* CdZn3Se3Te in Pmm2: r2SCAN average volume per atom 25.6 Å^3/atom